Calculations on BaSeS₂ [C2/c, #15] with r²SCAN+rVV10 yield a Ba 5p electron count per atom (filled states) of 6.0, a Ba 5p-band center vs. VBM (occupied states) of -12.68 eV, a Se 4p electron count per atom (filled states) of 4.1, a S 3p electron count per atom (filled states) of 4.8 and a S 3p-band center vs. VBM (occupied states) of -2.58 eV.

With DFT (r2SCAN), we obtain for SmPd₂Ge [Pnma, #62] a Sm 5d electron count per atom (filled states) of 2.0, a Sm 5d-band center vs. E_F (occupied states) of -2.80 eV, a Pd 4d electron count per atom (filled states) of 9.3, a Pd 4d-band center vs. E_F (occupied states) of -3.49 eV, a Ge 4s electron count per atom (filled states) of 1.4 and a Ge 4s-band center vs. E_F (occupied states) of -9.36 eV.

With DFT (r2SCAN), we obtain for HfNi₅As [P4/mmm, #123] a Hf 5d electron count per atom (filled states) of 3.2, a Hf 5d-band center vs. E_F (occupied states) of -3.41 eV, a Ni 3d electron count per atom (filled states) of 8.9, a Ni 3d-band center vs. E_F (occupied states) of -2.37 eV, an As 4s electron count per atom (filled states) of 1.6 and an As 4s-band center vs. E_F (occupied states) of -12.82 eV.

Calculations on Na3CrV2Te6 [C2/m] with r²SCAN+rVV10 yield a Cr 3d electron count per atom (filled states) of 4.8, a Cr 3d-band center vs. E_F (occupied states) of -2.13 eV, a V 3d electron count per atom (filled states) of 3.8, a V 3d-band center vs. E_F (occupied states) of -1.30 eV, a Te 5s electron count per atom (filled states) of 1.8 and a Te 5s-band center vs. E_F (occupied states) of -10.97 eV.

Calculations on Co₃Cu [R-3m, #166] with DFT (r2SCAN) yield a Co 3d electron count per atom (filled states) of 7.8, a Co 3d-band center vs. E_F (occupied states) of -2.81 eV, a Cu 3d electron count per atom (filled states) of 9.8 and a Cu 3d-band center vs. E_F (occupied states) of -3.17 eV.

Calculations on KPaV₂O₈ [P-3m1, #164] with DFT (r2SCAN) yield a K 3p electron count per atom (filled states) of 6.0, a K 3p-band center vs. VBM (occupied states) of -10.93 eV, a Pa 6d electron count per atom (filled states) of 1.5, a Pa 6d-band center vs. VBM (occupied states) of -2.87 eV, a Pa 5f electron count per atom (filled states) of 1.5 and a Pa 5f-band center vs. VBM (occupied states) of -1.86 eV.

With r²SCAN+U, we obtain for UPuO5 [C2/c] a U 6d electron count per atom (filled states) of 1.6, a U 6d-band center vs. VBM (occupied states) of -3.93 eV, a U 5f electron count per atom (filled states) of 2.4, a U 5f-band center vs. VBM (occupied states) of -2.72 eV, a Pu 6d electron count per atom (filled states) of 1.3 and a Pu 6d-band center vs. VBM (occupied states) of -3.62 eV.

With DFT (r2SCAN), we obtain for MgTi₃Pd₁₂ [P4/mmm, #123] a Ti 3d electron count per atom (filled states) of 2.6, a Ti 3d-band center vs. E_F (occupied states) of -2.52 eV, a Pd 4d electron count per atom (filled states) of 9.3 and a Pd 4d-band center vs. E_F (occupied states) of -2.98 eV.

Calculations on SnGeSe₂ [R3m, #160] with r²SCAN+rVV10 yield a Sn 5s electron count per atom (filled states) of 1.8, a Sn 5s-band center vs. VBM (occupied states) of -6.61 eV, a Sn 5p electron count per atom (filled states) of 1.9, a Ge 4s electron count per atom (filled states) of 1.9, a Ge 4s-band center vs. VBM (occupied states) of -7.43 eV and a Ge 4p electron count per atom (filled states) of 2.0.

With DFT (r2SCAN), we obtain for Sc₄PdGe₃ [Pmm2, #25] a Ge 4p electron count per atom (filled states) of 3.2 and a Ge 4p-band center vs. E_F (occupied states) of -2.83 eV.

Calculations on K₂Ag₂GeS₄ [Fddd, #70] with DFT (r2SCAN) yield a K 3p electron count per atom (filled states) of 6.0, a K 3p-band center vs. VBM (occupied states) of -13.41 eV, an Ag 4d electron count per atom (filled states) of 9.8, an Ag 4d-band center vs. VBM (occupied states) of -3.21 eV, a Ge 4s electron count per atom (filled states) of 1.2 and a Ge 4s-band center vs. VBM (occupied states) of -9.91 eV.

Calculations on Cs₆GaAs₃ [P2₁/m, #11] with r²SCAN+rVV10 yield a Cs 5p electron count per atom (filled states) of 5.9, a Cs 5p-band center vs. VBM (occupied states) of -9.85 eV, a Ga 4s electron count per atom (filled states) of 1.1, a Ga 4s-band center vs. VBM (occupied states) of -6.15 eV, a Ga 4p electron count per atom (filled states) of 2.0 and an As 4s electron count per atom (filled states) of 1.7.

Calculations on Hf₂TaBi [P4/mmm, #123] with DFT (r2SCAN) yield a Hf 5d electron count per atom (filled states) of 3.1, a Hf 5d-band center vs. E_F (occupied states) of -2.02 eV, a Ta 5d electron count per atom (filled states) of 4.1, a Ta 5d-band center vs. E_F (occupied states) of -1.54 eV, a Bi 6s electron count per atom (filled states) of 1.6 and a Bi 6s-band center vs. E_F (occupied states) of -12.06 eV.

Calculations on La₂Te₂S [Cmc2₁, #36] with r²SCAN+rVV10 yield a La 5d electron count per atom (filled states) of 1.8, a La 4f electron count per atom (filled states) of 0.2, a La 4f-band center vs. VBM (occupied states) of -1.18 eV, a Te 5s electron count per atom (filled states) of 1.7, a Te 5s-band center vs. VBM (occupied states) of -9.89 eV and a Te 5p electron count per atom (filled states) of 4.6.

Calculations on CaCuGeO₄·H₂O [P2₁/c, #14] with r²SCAN+U yield a Cu 3d electron count per atom (filled states) of 9.2, a Cu 3d-band center vs. VBM (occupied states) of -3.30 eV, a Ge 4s electron count per atom (filled states) of 0.5, a Ge 4s-band center vs. VBM (occupied states) of -6.99 eV, a Ge 4p electron count per atom (filled states) of 1.0 and a Ge 4p-band center vs. VBM (occupied states) of -3.98 eV.

Calculations on AgBiPtTe₃ [Pnma, #62] with r²SCAN+rVV10 yield a Pt 5d electron count per atom (filled states) of 9.0, a Pt 5d-band center vs. E_F (occupied states) of -3.91 eV, a Te 5s electron count per atom (filled states) of 1.9, a Te 5s-band center vs. E_F (occupied states) of -11.74 eV, a Te 5p electron count per atom (filled states) of 4.3 and a Te 5p-band center vs. E_F (occupied states) of -3.37 eV.

With r²SCAN+U, we obtain for CuCo₂(PO₄)₂ [P-1, #2] a Cu 3d electron count per atom (filled states) of 9.2, a Cu 3d-band center vs. VBM (occupied states) of -2.14 eV, a Co 3d electron count per atom (filled states) of 7.2, a Co 3d-band center vs. VBM (occupied states) of -2.59 eV, a P 3p electron count per atom (filled states) of 1.0 and a P 3p-band center vs. VBM (occupied states) of -6.05 eV.

Calculations on RbK₂Au₃P₂ [R-3m, #166] with r²SCAN+rVV10 yield a P 3p electron count per atom (filled states) of 4.3 and a P 3p-band center vs. VBM (occupied states) of -2.16 eV.

Calculations on KCeTe2 [R-3m] with r²SCAN+rVV10 yield a K 3p electron count per atom (filled states) of 6.0, a K 3p-band center vs. VBM (occupied states) of -14.18 eV, a Ce 5d electron count per atom (filled states) of 1.8, a Ce 4f electron count per atom (filled states) of 1.2, a Ce 4f-band center vs. VBM (occupied states) of -0.16 eV and a Te 5s electron count per atom (filled states) of 1.7.

With r²SCAN+rVV10, we obtain for BeRe₂O₈ [P-3m1, #164] a Re 5d electron count per atom (filled states) of 3.9, a Re 5d-band center vs. VBM (occupied states) of -4.48 eV, an O 2p electron count per atom (filled states) of 4.7 and an O 2p-band center vs. VBM (occupied states) of -2.33 eV.

With r²SCAN+rVV10, we obtain for Tl2AgBaBr5 [Cmc21] a Tl 6s electron count per atom (filled states) of 1.9, a Tl 6s-band center vs. VBM (occupied states) of -3.66 eV, a Tl 6p electron count per atom (filled states) of 0.9, an Ag 4d electron count per atom (filled states) of 9.9, an Ag 4d-band center vs. VBM (occupied states) of -2.27 eV and a Ba 5p electron count per atom (filled states) of 6.0.

Calculations on Ni₉Cu₂Ga [P4/mmm, #123] with DFT (r2SCAN) yield a Ga 4p electron count per atom (filled states) of 2.6 and a Ga 4p-band center vs. E_F (occupied states) of -4.39 eV.

With DFT (r2SCAN), we obtain for Mg₈NiIn₂ [Immm, #71] a Ni 3d electron count per atom (filled states) of 9.2, a Ni 3d-band center vs. E_F (occupied states) of -1.63 eV, an In 5s electron count per atom (filled states) of 1.7, an In 5s-band center vs. E_F (occupied states) of -5.82 eV, an In 5p electron count per atom (filled states) of 3.8 and an In 5p-band center vs. E_F (occupied states) of -2.47 eV.

Calculations on NaPbClF₂ [Cmcm, #63] with DFT (r2SCAN) yield a Pb 6s electron count per atom (filled states) of 1.9, a Pb 6s-band center vs. VBM (occupied states) of -4.93 eV, a Pb 6p electron count per atom (filled states) of 0.8, a Pb 6p-band center vs. VBM (occupied states) of -2.90 eV, a Cl 3p electron count per atom (filled states) of 5.6 and a Cl 3p-band center vs. VBM (occupied states) of -1.01 eV.